{"compound": "the reaction CoO(Cp)* → Co(Cp)* + O* on Co(0001)", "method": "rev-vdW-DF2", "remark": "the barrier may be too low, as DFT didn't follow the whole path; the barrier may be far too high, as the path may not begin at the reactant's lowest pose", "transition-state Co–O bond length for the bond being broken [Å]": 2.43, "magnitude of the TS imaginary frequency with the slab atoms held fixed [1/cm]": 45, "net atomic Bader charges summed over the adsorbate in the transition state [e]": -1.25, "ZPE correction to the forward barrier [eV]": -0.16}
{"compound": "Co(NO)_ads → Co_ads + NO_ads step on the Si-terminated CoSi2(111) surface", "method": "rev-vdW-DF2", "remark": "an earlier saddle may be higher", "transition-state Co–O bond length for the bond being broken [Å]": 2.27, "magnitude of the TS imaginary frequency with the slab atoms held fixed [1/cm]": 16, "net atomic Bader charges summed over the adsorbate in the transition state [e]": -1.09, "ZPE correction to the forward barrier [eV]": -0.05}